Relaxed structures from a DFT study of SiClI adsorbed on Sc/Si-terminated ScSi(010) (axes c < a < b)

They can include metastable forms and reference structures, such as a clean host or a free molecule. Learned potentials proposed many of the starting structures, and made any amorphous part.

A slab (ClISc32Si33), relaxed in rev-vdW-DF2 with the first 32 atoms held:
67
Lattice="10.8048 0 0 -0.896 10.7675 0 0 0 25" pbc="T T F"
Sc 0.619 0.673 6
Sc 6.022 0.673 6
Sc 3.096 3.365 6
Sc 8.499 3.365 6
Sc 0.171 6.057 6
Sc 5.574 6.057 6
Sc 2.648 8.749 6
Sc 8.051 8.749 6
Si 3.321 0.673 6.562
Si 8.723 0.673 6.562
Si 0.395 3.365 6.562
Si 5.798 3.365 6.562
Si 2.873 6.057 6.562
Si 8.275 6.057 6.562
Si -0.053 8.749 6.562
Si 5.35 8.749 6.562
Si 4.559 2.019 8.182
Si 9.961 2.019 8.182
Si 1.634 4.711 8.182
Si 7.036 4.711 8.182
Si 4.111 7.403 8.182
Si 9.514 7.403 8.182
Si 1.186 10.095 8.182
Si 6.588 10.095 8.182
Sc 1.858 2.019 8.744
Sc 7.26 2.019 8.744
Sc 4.335 4.711 8.744
Sc 9.738 4.711 8.744
Sc 1.41 7.403 8.744
Sc 6.812 7.403 8.744
Sc 3.887 10.095 8.744
Sc 9.289 10.095 8.744
Sc 4.544 2.02 10.94
Sc 9.962 2.008 10.933
Sc 1.643 4.704 10.921
Sc 7.026 4.711 10.933
Sc 4.134 7.4 10.948
Sc 9.506 7.411 10.921
Sc 1.181 10.117 10.948
Sc 6.591 10.079 10.94
Si 1.843 2.032 11.531
Si 7.256 2.014 11.469
Si 4.338 4.713 11.529
Si 9.73 4.703 11.477
Si 1.427 7.421 11.486
Si 6.826 7.389 11.531
Si 3.886 10.093 11.487
Si 9.292 10.097 11.529
Si 0.176 6.062 12.973
Si 6.019 0.671 13.144
Si 8.477 3.341 13.081
Si 2.657 8.758 13.147
Si 0.61 0.71 13.189
Si 3.085 3.365 13.168
Si 5.611 6.051 13.189
Si 8.052 8.737 13.168
Sc 3.322 0.667 13.597
Sc 8.713 0.68 13.588
Sc 5.806 3.356 13.588
Sc 5.343 8.75 13.597
Sc 0.358 3.49 13.73
Sc 8.402 6.029 13.73
Sc 2.835 6.057 13.669
Sc -0.05 8.711 13.669
Si 0.864 6.811 15.454
I 9.813 4.793 16.175
Cl 1.41 7.411 17.485

A slab (ClISc32Si33), relaxed in rev-vdW-DF2 with the first 32 atoms held:
67
Lattice="10.8048 0 0 -0.896 10.7675 0 0 0 25" pbc="T T F"
Sc 0.619 0.673 6
Sc 6.022 0.673 6
Sc 3.096 3.365 6
Sc 8.499 3.365 6
Sc 0.171 6.057 6
Sc 5.574 6.057 6
Sc 2.648 8.749 6
Sc 8.051 8.749 6
Si 3.321 0.673 6.562
Si 8.723 0.673 6.562
Si 0.395 3.365 6.562
Si 5.798 3.365 6.562
Si 2.873 6.057 6.562
Si 8.275 6.057 6.562
Si -0.053 8.749 6.562
Si 5.35 8.749 6.562
Si 4.559 2.019 8.182
Si 9.961 2.019 8.182
Si 1.634 4.711 8.182
Si 7.036 4.711 8.182
Si 4.111 7.403 8.182
Si 9.514 7.403 8.182
Si 1.186 10.095 8.182
Si 6.588 10.095 8.182
Sc 1.858 2.019 8.744
Sc 7.26 2.019 8.744
Sc 4.335 4.711 8.744
Sc 9.738 4.711 8.744
Sc 1.41 7.403 8.744
Sc 6.812 7.403 8.744
Sc 3.887 10.095 8.744
Sc 9.289 10.095 8.744
Sc 4.56 2.017 10.934
Sc 9.957 2.033 10.941
Sc 1.63 4.714 10.931
Sc 7.035 4.699 10.939
Sc 4.097 7.406 10.941
Sc 9.515 7.401 10.933
Sc 1.197 10.096 10.939
Sc 6.591 10.092 10.942
Si 1.855 2.017 11.491
Si 7.263 2.018 11.521
Si 4.337 4.714 11.491
Si 9.728 4.719 11.51
Si 1.401 7.411 11.51
Si 6.798 7.385 11.48
Si 3.889 10.092 11.521
Si 9.305 10.11 11.481
Si 8.046 8.754 12.994
Si 0.634 0.674 13.147
Si 3.099 3.362 13.149
Si 0.185 6.044 13.114
Si 5.573 6.042 13.146
Si 6.02 0.674 13.16
Si 8.499 3.392 13.175
Si 2.623 8.746 13.175
Sc 3.319 0.677 13.59
Sc 0.404 3.368 13.585
Sc 5.793 3.365 13.59
Sc 2.87 6.048 13.585
Sc 8.741 0.644 13.662
Sc 8.284 6.146 13.701
Sc -0.141 8.731 13.701
Sc 5.381 8.732 13.662
Si 7.349 9.395 15.446
I 9.379 7.526 16.152
Cl 6.888 9.818 17.537
